First-principles data

- CuAlSSe (I212121): PBEsol ΔE$_{f}$ -0.71 eV atom⁻¹